Computed values

- Cu1 Ga3 Ir4 (No. 139): DFT-r2SCAN distance between the nearest iridium and gallium atoms 2.57 Å, distance between the nearest iridium and copper atoms 2.61 Å
- Ca1 La2 Te4 Y1 (No. 10): r2SCAN+rVV10 distance between the nearest yttrium and tellurium atoms 3.09 Å, distance between the nearest calcium and tellurium atoms 3.11 Å, distance between the nearest lanthanum and tellurium atoms 3.23 Å
- Co2 Ti2 Zn1 (No. 127): DFT-r2SCAN distance between the nearest titanium and cobalt atoms 2.42 Å, distance between the nearest cobalt and zinc atoms 2.64 Å
- Br2 I1 In1 Mn1 (No. 11): r2SCAN+U+rVV10 distance between the nearest manganese and bromine atoms 2.52 Å, distance between the nearest manganese and iodine atoms 2.71 Å, distance between the nearest indium and bromine atoms 3.18 Å
- C1 Ga1 Nb1 V1 (No. 187): DFT-r2SCAN distance between the nearest vanadium and carbon atoms 2.03 Å, distance between the nearest niobium and carbon atoms 2.18 Å, distance between the nearest vanadium and gallium atoms 2.70 Å, distance between the nearest niobium and gallium atoms 2.83 Å
- Ni2 Sc1 Sn2 Ti1 (No. 160): DFT-r2SCAN distance between the nearest nickel and tin atoms 2.51 Å, distance between the nearest titanium and nickel atoms 2.56 Å, distance between the nearest scandium and nickel atoms 2.64 Å
- Ca1 Ge3 Ti1 (No. 194): DFT-r2SCAN Ge–Ge nearest-neighbor distance 2.52 Å, distance between the nearest titanium and germanium atoms 2.61 Å, distance between the nearest calcium and germanium atoms 3.13 Å
- Pu3 Rb4 S8 Sc1 (No. 166): r2SCAN+rVV10 distance between the nearest scandium and sulfur atoms 2.66 Å, distance between the nearest plutonium and sulfur atoms 2.79 Å, distance between the nearest rubidium and sulfur atoms 3.28 Å
- C14H11CrNO2 (No. 2): r2SCAN+rVV10 distance between the nearest hydrogen and carbon atoms 1.08 Å, distance between the nearest carbon and oxygen atoms 1.17 Å, distance between the nearest nitrogen and carbon atoms 1.35 Å, C–C nearest-neighbor distance 1.38 Å, distance between the nearest chromium and carbon atoms 1.80 Å
- Br2 Cl4 Po1 Rb2 (No. 87): r2SCAN+rVV10 distance between the nearest polonium and chlorine atoms 2.61 Å, distance between the nearest polonium and bromine atoms 2.76 Å, distance between the nearest rubidium and chlorine atoms 3.41 Å
- P3 Pt7 Sr2 Ta1 (No. 119): DFT-r2SCAN distance between the nearest platinum and phosphorus atoms 2.36 Å, Pt–Pt nearest-neighbor distance 2.78 Å, distance between the nearest tantalum and platinum atoms 2.78 Å, distance between the nearest strontium and phosphorus atoms 3.07 Å
- Al1 Fe1 Si2 (No. 63): DFT-r2SCAN distance between the nearest iron and aluminum atoms 2.35 Å, distance between the nearest iron and silicon atoms 2.35 Å
- MnNi6Sb (P-6m2): DFT-r2SCAN Ni–Ni nearest-neighbor distance 2.46 Å, distance between the nearest manganese and nickel atoms 2.58 Å, distance between the nearest nickel and antimony atoms 2.58 Å
- In1 Sc2 Zn2 (No. 65): DFT-r2SCAN Zn–Zn nearest-neighbor distance 2.49 Å, distance between the nearest zinc and indium atoms 2.78 Å, distance between the nearest scandium and zinc atoms 2.88 Å
- Hf2 P1 Pt1 (No. 11): DFT-r2SCAN distance between the nearest platinum and phosphorus atoms 2.52 Å, distance between the nearest hafnium and phosphorus atoms 2.63 Å, distance between the nearest hafnium and platinum atoms 2.70 Å
- Mg1 Se4 Ti2 (No. 12): DFT-r2SCAN distance between the nearest titanium and selenium atoms 2.55 Å, distance between the nearest magnesium and selenium atoms 2.70 Å